Computed values

We ran r2SCAN+rVV10 on the reaction O-H* + SiMe(OMe)3 + MeNH2 → O-SiMe(OMe)2* + MeOH + MeNH2 (first ligand exchange) on (101)-oriented alpha-cristobalite SiO2 with a silanol number of 4.9 OH/nm2 (all single silanols) (periodic cell with a 1.63 nm² cross section) and found that its highest occupied level of the slab relative to the vacuum level before the reaction is -8.31 eV, its pre-reaction slab LUMO (vs. vacuum) is -1.60 eV, its ε_HOMO of the product slab relative to the vacuum level after removal of any volatile product is -7.13 eV and its slab ε_LUMO referenced to the vacuum level (after the step, any evolved gas removed) is -1.01 eV.